First-principles data

crystal  case  method  remark  N 1s XPS binding energy shift from the pristine host (initial-state approximation, one atom 2.2 Å away from the defect center) [eV]  N 1s XPS binding energy shift from the pristine host (initial-state approximation, one atom 2.3 Å away from the defect center) [eV]  initial-state contribution to the N 1s XPS binding-energy shift from the pristine crystal, averaged over 2 atoms 2.8 Å from the defect centre [eV]  N 1s XPS binding energy shift from the pristine host (initial-state approximation, one atom 2.9 Å away from the defect center) [eV]  N 1s XPS binding energy shift from the pristine host (initial-state approximation, one atom 3.0 Å away from the defect center) [eV]  N 1s XPS binding energy shift from the pristine host (initial-state approximation, one atom 3.1 Å away from the defect center) [eV]
β-Si₃N₄  Irᵢ defect, charge -1  DFT-r2SCAN  such values missed their lab check  0.20  0.41  -1.08  -0.14  -0.41  -0.41